Simulation summary

triclinic Na2CdPdCl6 [P1, No. 1] by r²SCAN+rVV10 => energy of formation -1.44 eV per atom
monoclinic Li3Mn2PaSe6 [C2/m, No. 12] by r2SCAN => energy of formation -1.34 eV per atom